Computed values

Q: What does RPA@r²SCAN give for In$_{2}$BiSb in P4mm (remark: doubtful: it includes the strain energy of another functional's geometry)?
A: The enthalpy of mixing ΔH$_{mix}$ from the P4/nmm end members InBi and InSb is 5.373 meV atom⁻¹.